DFT results

crystal	space group	theory	result
HfTeS4	C2/m	r²SCAN+rVV10	calculated monolayer energy gap 1.48 eV; calculated Eg,dir (monolayer) 1.50 eV; calculated monolayer bandgap with SOC 1.38 eV
GeI2	P-3m1	HSE06	calculated monolayer energy gap 2.80 eV
RhPoAt	C2/m	HSE06	calculated monolayer energy gap 1.21 eV
RbOsOBr4	C2/m	r²SCAN+rVV10	calculated monolayer energy gap 0.30 eV; calculated Eg,dir (monolayer) 0.35 eV
nickel cobalt niobium selenide NiCo2Nb4Se12	C2/m	r²SCAN+rVV10	calculated monolayer energy gap 0.00 eV
C7H7AgO3S	P2_1/c	HSE06	calculated monolayer energy gap 4.76 eV
bismuth indium tin sulfide BiInSn2S5	Cmc2_1	HSE06	calculated monolayer energy gap 2.22 eV
gallium telluride GaTe	C2/m	HSE06	calculated monolayer energy gap 1.66 eV